{"formula": "Mo5N8V3", "sg": "P-3m1", "case": "B atom occupying a N lattice site (next to 3 Mo and 3 V), 1 in 16", "xc": "MACE-MPA-0 (machine-learned potential)", "substitution energy [eV]": 1.2}